Computed values

- Hf4ZrBN4 (space group I4/m, #87): r2SCAN meta-GGA E_f -1.79 eV per atom
- Si3CGe2 (space group P3m1, #156): rev-vdW-DF2 (remark: doubtful: it includes the strain energy of another functional's geometry) E_f 0.33 eV per atom